Simulation summary

DFT (r2SCAN) predicts that dissolved Mg in Os (P63/mmc) (remark: this method missed its lab check on differences between solutes) has an equilibrium activation energy of diffusion by vacancies, from its most stable site of 6.10 eV. RPBE on r2SCAN geometries predicts that antimony impurity atoms dissolved in Al (#225) (remark: the same calculation in r2SCAN missed its lab check on differences between solutes) has an equilibrium activation energy of diffusion by vacancies, from its most stable site of 0.85 eV. optB86b-vdW on r2SCAN geometries predicts that yttrium impurity atoms dissolved in W (#223) (remark: the same calculation in r2SCAN missed its lab check on differences between solutes) has an equilibrium activation energy of diffusion by vacancies, from its most stable site of 5.70 eV. PBEsol on r2SCAN geometries predicts that dissolved Sb in Mo (Im-3m) (remark: the same calculation in r2SCAN missed its lab check on differences between solutes) has an equilibrium activation energy of diffusion by vacancies, from its most stable site of 4.09 eV. DFT (r2SCAN) gives scandium impurity atoms dissolved in Hf (#194) (remark: this method missed its lab check on differences between solutes) an equilibrium activation energy of diffusion by vacancies, from its most stable site of 3.60 eV. PBEsol on r2SCAN geometries gives dissolved Ni in Au (Fm-3m) (remark: the same calculation in r2SCAN missed its lab check on differences between solutes) an equilibrium activation energy of diffusion by vacancies, from its most stable site of 1.56 eV. optB86b-vdW on r2SCAN geometries gives yttrium impurity atoms dissolved in Nb (#229) (remark: the same calculation in r2SCAN missed its lab check on differences between solutes) an equilibrium activation energy of diffusion by vacancies, from its most stable site of 2.79 eV. optB86b-vdW on r2SCAN geometries gives dissolved Os in Ag (Fm-3m) (remark: the same calculation in r2SCAN missed its lab check on differences between solutes) an equilibrium activation energy of diffusion by vacancies, from its most stable site of 2.49 eV. RPBE on r2SCAN geometries predicts that beryllium impurity atoms dissolved in Cu (#225) (remark: the same calculation in r2SCAN missed its lab check on differences between solutes) has an equilibrium activation energy of diffusion by vacancies, from its most stable site of 1.50 eV. PBEsol on r2SCAN geometries predicts that dissolved Os in Re (P63/mmc) (remark: the same calculation in r2SCAN missed its lab check on differences between solutes) has an equilibrium activation energy of diffusion by vacancies, from its most stable site of 5.78 eV. RPBE on r2SCAN geometries predicts that dissolved Be in Ru (P63/mmc) (remark: the same calculation in r2SCAN missed its lab check on differences between solutes) has an equilibrium activation energy of diffusion by vacancies, from its most stable site of 3.97 eV.